Simulation summary

With r²SCAN+D3(BJ), we obtain for ordered Sr₅N₂Se₀.₅S₁.₅ in P1 an orientationally averaged effective hole mass (harmonic average) of 2.006 m₀.
Calculations on CaZrSeO₆ in P312 with r2SCAN (remark: doubtful) yield an orientationally averaged effective hole mass (harmonic average) of 5.713 m₀.
With PBEsol, we obtain for LuOH in R3̄m an orientationally averaged effective hole mass (harmonic average) of 0.741 m₀.
Calculations on C₇H₄I₂Se in P2₁/m with PBEsol+D3(BJ) (remark: doubtful) yield an orientationally averaged effective hole mass (harmonic average) of 1.432 m₀.
Calculations on Mg₂RuH₆ in Fm3̄m (under 3 GPa pressure) with HSE06 (remark: doubtful) yield an orientationally averaged effective hole mass (harmonic average) of 8.472 m₀.
With r2SCAN, we obtain for K₃MnO₄ in I4̄2m (remark: doubtful) an orientationally averaged effective hole mass (harmonic average) of 4.931 m₀.
Calculations on N in P1̄ (+0.75% [010] uniaxial strain) with LDA yield an orientationally averaged effective hole mass (harmonic average) of 4.934 m₀.
With r²SCAN+rVV10, we obtain for SnPtS₄ in P2/m an orientationally averaged effective hole mass (harmonic average) of 0.883 m₀.
With r2SCAN, we obtain for BaSr2Mg3O6 in C2 (+1.5% shear strain between [100] and [010]) an orientationally averaged effective hole mass (harmonic average) of 2.899 m₀, a strain energy E_s of 0.469 meV/atom and a τ_shear of 0.633 GPa.
With r²SCAN+rVV10, we obtain for ordered Mg₀.₇₅Zn₀.₂₅O in Cmmm (cell parameters taken from Mg₃MnO₄) (remark: doubtful) an orientationally averaged effective hole mass (harmonic average) of 1.651 m₀.
Calculations on Sr₅PbS₆ in P3̄1m with WC yield an orientationally averaged effective hole mass (harmonic average) of 0.619 m₀.
Calculations on MgSiO₃ in P2₁/c (+1% isotropic strain within the (100) plane) with r²SCAN+D3(BJ) yield an orientationally averaged effective hole mass (harmonic average) of 5.684 m₀, a strain energy E_s of 1.283 meV/atom and an average in-plane stress (tensile positive) of 1.935 GPa.
Calculations on In₂Ti₂O₇ in C2/m with HLE17 yield an orientationally averaged effective hole mass (harmonic average) of 1.676 m₀.
Calculations on MgZnMo2N4 in P-3m1 (-1.2% uniaxial strain along [0001]) with PBEsol yield an orientationally averaged effective hole mass (harmonic average) of 0.641 m₀, a strain energy E_s of 2.638 meV/atom and a uniaxial stress (tension positive) of -7.032 GPa.
With PBEsol, we obtain for LaSO in Cmce (-3.6% biaxial strain in the (010) plane) (remark: doubtful) an orientationally averaged effective hole mass (harmonic average) of 1.052 m₀.
Calculations on Sr3TiGeO7 in I4mm with r2SCAN yield an orientationally averaged effective hole mass (harmonic average) of 1.589 m₀.